First-principles data

r2SCAN run on orthorhombic Nb₃ScTa₅ in Imm2 finished: electronic density of states near the Fermi level (within about 0.4 eV) = 1.309 states/eV per atom, energy of mixing ΔE_mix (reference states: ScNb₈ and ScTa₈, both in space group I4/mmm) = -4.193 meV atom⁻¹
r²SCAN+rVV10 run on monoclinic Nb₂PtTe₆ in C2/m, substitutional Zr on the Nb site (ZrNb), 1 out of 10 finished: energy of substitution = -1.1 eV
PBEsol+DMFT run on tetragonal FeNiZn₂ in P4mm, neutral Fe vacancy (VFe), supercell of 32 atoms finished: largest persistent d-electron local moment in the paramagnet = 1.994 μ_B, largest instantaneous d-electron local moment = 2.396 μ_B
HLE17 run on AgGaOS in P21/c, (001) surface, 14.6 Å film finished: IP = 7.6 eV
rev-vdW-DF2 run on tetragonal GeHfTe in P4/nmm (remark: doubtful: it includes the strain energy of another functional's geometry) finished: ΔH_f = -0.7 eV per atom
HSE06 run on hexagonal CaInMg in P6̄2m, (101̄0) slab, film thickness 13.8 Å (remark: doubtful) finished: work function φ = 3.2 eV
OFR2 run on tetragonal Au₆CrIn in P4/mmm (remark: not the ground state) finished: electronic density of states near the Fermi level (within about 0.4 eV) = 0.408 states/eV per atom, spin polarisation of the electronic states near the Fermi level = 6.90 %, largest local spin magnetic moment μ_spin = 3.818 μ_B
PBEsol run on V3B2 in P4/mbm, Te substituting for B, 1 in 12 finished: energy of substitution = 5.5 eV
WC run on Hf3ZrFe4 in P4/mmm, (110) surface, 11.0 Å film (remark: doubtful: it includes the strain energy of another functional's geometry) finished: specific surface energy = 2.6 J/m^2
MGGAC run on cubic AlH₆K₂Li in Fm3̄m finished: calculated bandgap energy = 3.7 eV
MACE-MPA-0 (machine-learned potential) run on ScIn3Ga4O12 in C2/m finished: Voigt–Reuss–Hill shear modulus = 70.68 GPa, E_VRH = 185.1 GPa, highest Gamma-point phonon wavenumber of the calculated cell = 623.6 cm⁻¹, energy of mixing ΔE_mix (reference states: InGaO₃ and ScGaO₃, both in space group P63/mmc) = 9.500 meV atom⁻¹, Poisson's ratio (Voigt–Reuss–Hill average) = 0.310, speed of sound (longitudinal, polycrystalline) = 6.521 km/s
vdW-DF2 run on NbVS5 in P21/m (remark: doubtful: it includes the strain energy of another functional's geometry) finished: ΔH_f = -0.9 eV per atom
r²SCAN+SOC run on orthorhombic AlLa₂Si in Amm2, (010) slab, film thickness 6.7 Å finished: calculated bandgap energy = 0.0 eV
AM05 run on Cu3AgHf2P4 in Cm finished: electronic density of states near the Fermi level (within about 0.4 eV) = 0.158 states/eV per atom
r²SCAN+rVV10 run on monoclinic Cl₄FeK in P2₁/c, (001) slab, film thickness 14.6 Å finished: electron affinity χ = 5.6 eV
HSE06 run on AgHfNb, (100)-oriented film, approximately 8 Å thick, with Li on the outermost Ag sites finished: calculated bandgap energy = 0.0 eV